NiO(100) on top of TiO₂(100) [P4₂/mnm] was studied in r²SCAN+rVV10, where its ideal work of separation equals 1.13 J/m2, its shortest interatomic distance across the interface equals 1.95 angstrom and its interface dipole barrier equals -1.52 eV. NdHg(110) on top of In₄Sn₃O₁₂(001), fit 2 was studied in r²SCAN+rVV10 (remark: this method failed a lab check: work of separation), where its ideal work of separation equals 3.10 J/m2. Within r²SCAN+rVV10, WSe₂/ZrSe₂ bilayer is found to have a binding energy between the layers of 15.6 meV/Å^2, a d_int of 3.51 angstrom and an interfacial dipole step ΔV of -0.101 eV. Within r²SCAN+rVV10, Sr₂Ru₃O₁₀(100) on top of tetragonal GeO₂(110) (remark: this method failed a lab check: work of separation) is found to have an ideal work of separation of 0.547 J/m2. Within r²SCAN+rVV10 with HSE06 band edges, the SnSe(010) [Cmcm]/Si(100) heterojunction is found to have a barrier height for holes going from SnSe to Si of -0.140 eV and a barrier height for electrons going from Si to SnSe of -0.767 eV. Within r2SCAN meta-GGA, Al₂Ti₅N₃ [R-3m, no. 166] is found to have a crystallographic density D_x of 4.51 g/cm^3, a signed distance to the hull of all other phases (positive above) of 9 meV per atom, an energy of cohesion of 5.92 eV per atom and a total DOS at the Fermi energy of 0.53 per eV per atom. Within r²SCAN with hybrid band edges, the a-Y₂Zr₂O₇/4H-SiC interface (remark: a learned potential made the glass; this method failed a lab check: barrier for electrons) is found to have a barrier height for electrons going from 4H-SiC to Y₂Zr₂O₇ of 0.149 eV. Within HSE06 with spin–orbit coupling, ZnO/Mg0.375Zn0.625O on Mg0.375Zn0.625O(10−10) (remark: this method failed a lab check: barrier for holes) is found to have a barrier height for holes going from ZnO to Mg₀.₃₇₅Zn₀.₆₂₅O of 0.359 eV. Within r²SCAN+rVV10 with HSE06 band edges, Ag(111) bonded to ScPO₄(100) is found to have a φ_Bn of 1.98 eV. Pm-3m MgPd(100) on I4/mmm Sr3Ti2O7(001) was studied in r²SCAN+rVV10 (remark: this method failed a lab check: work of separation), where its ideal work of separation equals 1.04 J/m2. Within r²SCAN+rVV10, TiSi(001) on top of Sr₃SiO₅(101) (remark: this method failed a lab check: work of separation) is found to have an ideal work of separation of 1.65 J/m2. HfS₂/PtSTe bilayer was studied in r²SCAN+rVV10 with HSE06 band edges (remark: unreliable, as it has next to no gap; this method failed a lab check: barrier for holes), where its barrier height for holes going from PtSTe to HfS₂ equals 1.74 eV.